First-principles data

LuTi2Mn3 in P4/mmm / PBEsol+U / calculated band gap 0.00 eV
mercury(II) selenide in P3221, -1.5% uniaxial strain parallel to [1-100] / SCAN0 / calculated band gap 2.87 eV; vs expt.: unstrained HgSe (F-43m): band gap 0.0 eV (zero-gap material)
Ta2W3Ru2 in R-3m / r2SCAN / resistivity from phonons at 300 K (in the basal plane) 57.18 μΩ cm / resistivity from phonons at 300 K (along c) 53.37 μΩ cm / electron-phonon coupling constant λ 1.049 / electrons' mean free path at 300 K 2.657 nm
Sc3Ni6ZnIn2 in Immm / HSE06 / energy of formation -0.47 eV/atom
strontium digallide in I41/amd / HSE06 / density of states within about 0.2 eV of the Fermi level 0.478 states/eV per atom
Ti2RhPdGa2 in P-6m2 / PBEsol / calculated band gap 0.00 eV
La2AgCu in Fm-3m / r2SCAN / energy of formation -0.17 eV/atom
Ga5As4Sb in Imm2 / PET-OMAD-S (machine-learned potential) / shear modulus (Hill average) 36.17 GPa / Young's modulus (Hill average) 90.32 GPa / Poisson's ratio (Hill average) 0.248 / Vickers hardness (empirical estimate) 5.462 GPa / longitudinal speed of sound in a polycrystal 4.484 km/s / transverse speed of sound in a polycrystal 2.594 km/s
Na4Br3F in Pm-3m / PET-MAD-S 1.6 (machine-learned potential) / volume 23.6 Å³/atom
Pb4SnSe2Te3 in R3m, -3% biaxial strain in the (0001) plane / r2SCAN / energy relative to the unstrained cell 13.49 meV/atom / mean in-plane stress, positive in tension -2.253 GPa
Ti2SnSe6 in P-3m1 / r²SCAN+D3(BJ) / energy of formation -0.99 eV/atom
CaGeO3 perovskite in Pnma, +1% uniaxial strain along [001], other dimensions held / r2SCAN / energy relative to the unstrained cell 1.109 meV/atom / uniaxial stress, positive in tension 3.417 GPa
SnPb2SiO8 in Cmmm / r2SCAN / bulk modulus 190 GPa
antiperovskite Mg3NAs in Pm-3m, 2.5 GPa / LAK / volume 14.5 Å³/atom
RuIr2 in P-3m1 / HSE06 (remark: doubtful: it includes the strain energy of another functional's geometry) / energy of formation -0.02 eV/atom
KLiZrF6 in P312 / SCAN0 / volume 15.6 Å³/atom